Simulation summary

[DFT-HSE06] RbInSe in Cmcm, no. 63, -1% [010] uniaxial strain: V/N = 33.8 Å³/atom
[DFT-PBEsol] LaZnN in P4₂/mmc, no. 131: V/N = 17.7 Å³/atom